1. SrGa4 intermetallic in I4/mmm: PET-OMat-S (machine-learned potential) enthalpy of formation -0.42 eV/atom
2. 2H-CdI2 in P-3m1: PET-OMAD-S+D3(BJ) (machine-learned potential) enthalpy of formation -0.88 eV/atom [experiment: formation enthalpy -48 kcal/mol, or -0.694 eV/atom (CdI2 type, 298 K)]
3. lithium aluminum gallium telluride Li2AlGaTe4 in I-4: DFT-LDA (remark: doubtful: it includes the strain energy of another functional's geometry) enthalpy of formation -0.64 eV/atom
4. MgZnCdO3 in Cm: DFT (PBEsol) enthalpy of formation -1.68 eV/atom